Relaxed structures from a DFT study of Mg on B's site beside a vacancy of N in free-standing monolayer h-BN

They can include metastable forms and reference structures, such as a clean host or a free molecule. Learned potentials proposed many of the starting structures, and made any amorphous part.

A slab (B80MgN80, charge -1, net moment 1 μB), relaxed in rev-vdW-DF2:
161
Lattice="22.5838 0 0 -11.2919 19.5581 0 0 0 16" pbc="T T F"
N 0 14.497 7.145
B -1.258 15.22 7.146
B 1.258 15.22 7.148
N -1.258 16.668 7.14
N 1.258 16.668 7.141
B 0 17.39 7.143
B 7.505 -0.001 7.203
B 10.029 0.001 7.176
B 12.554 0.001 7.175
B 15.078 -0.001 7.201
N 7.494 1.448 7.235
N 10.027 1.449 7.207
N 12.556 1.449 7.205
N 15.089 1.448 7.231
B 8.758 2.166 7.236
B 11.292 2.167 7.222
B 13.825 2.166 7.232
B 0 8.71 7.247
N -2.511 10.153 7.222
N 0 10.158 7.213
N 2.51 10.153 7.232
B -3.767 10.873 7.231
B -1.256 10.878 7.201
B 1.256 10.878 7.207
B 3.766 10.872 7.244
N -3.767 12.32 7.213
N -1.256 12.325 7.175
N 1.255 12.325 7.18
N 3.766 12.32 7.224
B -5.024 13.043 7.248
B -2.513 13.047 7.181
B 0 13.049 7.164
B 2.513 13.047 7.189
N -5.023 14.488 7.239
N -2.513 14.495 7.164
N 2.512 14.494 7.169
N 5.023 14.488 7.246
B -3.773 15.217 7.19
B 3.772 15.217 7.195
N -3.773 16.665 7.178
N 3.772 16.664 7.181
B -5.038 17.387 7.227
B -2.52 17.389 7.158
B 2.519 17.389 7.159
B 5.037 17.387 7.228
N -5.037 18.836 7.218
N -2.52 18.838 7.17
N 0 18.839 7.158
N 2.52 18.838 7.169
N 5.037 18.836 7.217
N 4.95 1.447 7.32
N 17.633 1.447 7.316
B 6.216 2.162 7.284
B 16.367 2.162 7.278
N 6.243 3.614 7.302
N 8.767 3.616 7.269
N 11.292 3.616 7.257
N 13.816 3.616 7.263
N 16.34 3.614 7.293
B 4.981 4.33 7.325
B 7.504 4.334 7.293
B 10.029 4.336 7.278
B 12.554 4.336 7.274
B 15.079 4.334 7.284
B 17.602 4.33 7.314
N -2.497 5.803 7.32
N 0 5.839 7.33
N 2.496 5.803 7.329
N 5.001 5.787 7.316
N 7.515 5.786 7.31
N 10.033 5.786 7.308
N 12.551 5.786 7.303
N 15.068 5.786 7.298
N 17.582 5.786 7.302
B -3.751 6.518 7.297
B -1.255 6.543 7.305
B 1.254 6.543 7.31
B 3.75 6.518 7.31
B 6.258 6.509 7.313
B 8.774 6.509 7.32
B 11.292 6.509 7.321
B 13.81 6.509 7.31
B 16.325 6.509 7.298
N -3.76 7.972 7.27
N -1.256 7.991 7.263
N 1.255 7.991 7.269
N 3.759 7.972 7.285
N 6.267 7.962 7.313
N 8.778 7.959 7.342
N 13.805 7.959 7.331
N 16.316 7.962 7.296
B -5.015 8.692 7.275
B -2.51 8.705 7.251
B 2.51 8.705 7.261
B 5.014 8.692 7.292
B 7.523 8.686 7.334
B 15.06 8.686 7.32
N -5.018 10.142 7.263
N 5.018 10.142 7.279
N 7.527 10.136 7.346
N 15.056 10.136 7.333
B -6.275 10.865 7.298
B 6.274 10.865 7.312
N -6.275 12.312 7.3
N 6.274 12.312 7.312
B 5.023 13.042 7.259
B -6.283 15.213 7.311
B 6.283 15.213 7.316
N -6.282 16.657 7.305
N 6.281 16.657 7.307
B -6.309 19.552 7.293
B 6.308 19.552 7.292
B 3.652 2.152 7.388
B 18.932 2.152 7.383
N -1.218 3.645 7.421
N 1.217 3.645 7.424
N 3.72 3.611 7.359
N 18.863 3.611 7.351
B -2.476 4.344 7.366
B 2.476 4.344 7.373
B 0 4.399 7.387
N 11.292 7.958 7.353
B 10.035 8.685 7.366
B 12.548 8.685 7.361
N 10.036 10.133 7.405
N 12.547 10.133 7.4
B 8.783 10.864 7.395
B 11.292 10.863 7.437
B 13.8 10.864 7.386
N 8.784 12.309 7.433
N 13.799 12.31 7.426
B 7.531 13.038 7.381
B 15.052 13.038 7.373
N -7.53 14.48 7.393
N 7.529 14.48 7.399
B -7.546 17.381 7.437
B 7.545 17.381 7.438
N -7.538 18.828 7.395
N 7.537 18.828 7.394
N 2.367 1.439 7.501
N 20.216 1.439 7.499
B -1.051 2.195 7.509
B 1.05 2.195 7.511
N 11.292 12.307 7.506
B 10.039 13.043 7.52
B 12.544 13.043 7.517
B 8.784 15.21 7.539
B 13.799 15.21 7.536
N 10.038 14.482 7.616
N 12.545 14.482 7.613
N -8.778 16.642 7.604
N 8.777 16.642 7.604
B 11.292 15.232 7.731
B -8.807 19.519 7.688
B 8.806 19.519 7.687
N 11.292 16.657 7.946
B -10.006 17.396 7.938
B 10.006 17.396 7.938
N -9.889 18.782 8.175
N 9.888 18.783 8.174
Mg 0 0.398 8.86

A slab (B80MgN80, charge -2), relaxed in rev-vdW-DF2:
161
Lattice="22.5838 0 0 -11.2919 19.5581 0 0 0 16" pbc="T T F"
B 7.499 -0.001 7.139
B 10.027 0 7.111
B 12.556 0 7.111
B 15.084 -0.001 7.139
N 10.025 1.448 7.142
N 12.558 1.448 7.141
B 0 13.051 7.135
N -2.513 14.496 7.122
N 0 14.499 7.102
N 2.513 14.496 7.124
B -3.774 15.219 7.146
B -1.259 15.221 7.098
B 1.258 15.221 7.099
B 3.774 15.219 7.148
N -3.774 16.665 7.124
N -1.259 16.669 7.081
N 1.258 16.669 7.082
N 3.774 16.665 7.126
B -2.522 17.39 7.1
B 0 17.391 7.08
B 2.521 17.39 7.1
N -2.522 18.838 7.105
N 0 18.839 7.091
N 2.522 18.838 7.105
N 7.489 1.447 7.172
N 15.094 1.447 7.171
B 6.205 2.159 7.226
B 8.753 2.164 7.175
B 11.292 2.166 7.16
B 13.83 2.164 7.174
B 16.379 2.159 7.224
N 6.238 3.612 7.249
N 8.765 3.614 7.214
N 11.292 3.615 7.201
N 13.819 3.614 7.212
N 16.346 3.612 7.246
B 7.497 4.33 7.243
B 10.027 4.333 7.226
B 12.556 4.333 7.224
B 15.086 4.33 7.24
N -2.511 10.157 7.221
N 0 10.163 7.216
N 2.51 10.157 7.225
B -3.767 10.874 7.221
B -1.256 10.881 7.198
B 1.256 10.881 7.2
B 3.766 10.874 7.225
N -3.767 12.322 7.19
N -1.256 12.329 7.154
N 1.256 12.329 7.156
N 3.766 12.322 7.194
B -5.025 13.044 7.221
B -2.514 13.049 7.153
B 2.513 13.049 7.156
B 5.024 13.044 7.225
N -5.024 14.489 7.2
N 5.024 14.489 7.203
B -5.042 17.388 7.172
B 5.041 17.388 7.173
N -5.042 18.835 7.157
N 5.041 18.835 7.157
B -6.319 19.552 7.238
B 6.318 19.552 7.238
N 4.94 1.445 7.259
N 17.643 1.445 7.257
B 3.626 2.144 7.327
B 18.958 2.144 7.325
N 3.712 3.608 7.323
N 18.871 3.608 7.32
B 4.969 4.324 7.291
B 17.615 4.324 7.287
N -2.493 5.805 7.329
N 2.492 5.805 7.332
N 4.997 5.785 7.29
N 7.512 5.783 7.271
N 10.032 5.783 7.262
N 12.552 5.783 7.26
N 15.071 5.783 7.267
N 17.587 5.785 7.285
B -3.745 6.516 7.298
B -1.253 6.547 7.33
B 1.252 6.547 7.332
B 3.744 6.516 7.302
B 6.252 6.505 7.282
B 8.771 6.505 7.281
B 11.292 6.506 7.279
B 13.813 6.506 7.278
B 16.331 6.505 7.277
N -3.758 7.973 7.274
N -1.256 7.998 7.281
N 1.255 7.998 7.283
N 3.757 7.973 7.279
N 6.265 7.96 7.288
N 8.777 7.957 7.307
N 11.292 7.956 7.319
N 13.806 7.957 7.304
N 16.318 7.96 7.282
B -5.012 8.691 7.27
B -2.509 8.707 7.258
B 0 8.714 7.259
B 2.509 8.707 7.262
B 5.012 8.691 7.275
B 7.521 8.684 7.305
B 10.034 8.683 7.334
B 12.549 8.683 7.332
B 15.062 8.684 7.3
N -5.018 10.142 7.252
N 5.017 10.142 7.258
N 7.526 10.134 7.318
N 15.057 10.135 7.313
B -6.274 10.865 7.28
B 6.273 10.865 7.285
N -6.275 12.312 7.275
N 6.274 12.312 7.28
B 15.052 13.039 7.347
B -6.285 15.215 7.271
B 6.285 15.215 7.274
N -6.285 16.657 7.257
N 6.284 16.657 7.259
N -7.545 18.828 7.344
N 7.544 18.828 7.344
N 2.348 1.434 7.425
N 20.235 1.434 7.424
N -1.211 3.648 7.409
N 1.21 3.648 7.411
B -2.462 4.338 7.356
B 2.462 4.338 7.359
B 0 4.405 7.387
N 0 5.85 7.357
N 10.036 10.131 7.376
N 12.547 10.131 7.375
B 8.782 10.863 7.367
B 11.292 10.862 7.412
B 13.801 10.863 7.364
N 8.784 12.308 7.405
N 13.8 12.308 7.402
B 7.531 13.039 7.35
N -7.53 14.48 7.36
N 7.53 14.48 7.363
B -7.551 17.385 7.392
B 7.551 17.385 7.393
B -0.989 2.183 7.466
B 0.988 2.183 7.468
N 11.292 12.305 7.482
B 10.039 13.044 7.494
B 12.544 13.044 7.493
B 8.786 15.214 7.505
B 13.797 15.214 7.503
N 10.038 14.481 7.589
N 12.545 14.481 7.588
N -8.78 16.643 7.562
N 8.78 16.643 7.563
B -8.825 19.525 7.627
B 8.824 19.525 7.627
B 11.292 15.234 7.707
N 11.292 16.655 7.919
B -10.01 17.406 7.902
B 10.01 17.406 7.902
N -9.901 18.788 8.13
N 9.901 18.789 8.13
Mg 0 0.409 8.92
